First-principles data

- orthorhombic PZO, substitutional rhenium on the lead site, 4h Wyckoff site, 8 O neighbours, mean distance 2.73 Å: r²SCAN (remark: the spin is unsure) unpaired electron number in the q = -2 state 1, unpaired electron number in the q = -3 state 0.0, m_loc(Re), q = +4, PAW-sphere projection 0.79 Bohr magnetons, m_loc(Re), q = +3, PAW-sphere projection 1.61 Bohr magnetons, m_loc(Re), q = +2, PAW-sphere projection 2.46 Bohr magnetons, m_loc(Re), q = 0, PAW-sphere projection 2.40 Bohr magnetons
- c-boron phosphide, interstitial chlorine atom, defects of charge +1, ignoring scattering from mobile carriers: PBEsol (partly with r2SCAN force constants) + T-matrix and Boltzmann transport (remark: the same calculation in r2SCAN missed its lab check on dopants that give free carriers; from a small supercell, whose images affect the defect strongly) lattice thermal conductivity (LTC) with 1 × 10^17 defects/cm^3 at T = 300 K 494 W/mK, κL at 300 K with 1 × 10¹⁸ defects/cm³ 477 W/mK, phononic thermal conductivity at 300 K with 1 × 10¹⁹ defects per cubic centimetre 384 W/mK, lattice thermal conductivity κL (300 K, 1e20 defects/cm³) 192 W/mK, lattice part of the thermal conductivity at 300 K with 1 × 10²¹ defects per cm³ 67.9 W/mK
- Sn at the Σ3 (111)[1-10] symmetric tilt grain boundary (coherent twin) in fcc Rh, substituting for Rh, 1.33 solute atoms per nm²: r2SCAN + Landauer transport (remark: this method missed its lab check on pure metals' clean boundaries; the solute hardly binds there; the solute's site lies off the boundary plane; may not be converged) ΔRA relative to the clean boundary 0.0819 fΩ m², AR 0.156 fΩ m², 1 − T̄ (T̄ = mean electron transmission probability) 25.6 %, Landauer G/A 1.646 ×10¹⁵ S/m²
- Zr-site co-substituted BaZrO3 perovskite (1 In + 1 Nb, 8-f.u. cell), lowest-energy configuration in the search, zero-stress geometry, symmetry P-1: r2SCAN+rVV10 (remark: not checked against measurements; its symmetry isn't settled) CN_eff(Zr) 6, maximum displacement d_max of Zr from its ideal site 0.00 Å, average Nb–ligand bond length 2.001 Å, shortest nearest-neighbour bond length at Nb sites 1.960 Å, CN_eff(Nb) 6, maximum displacement d_max of Nb from its ideal site 0.00 Å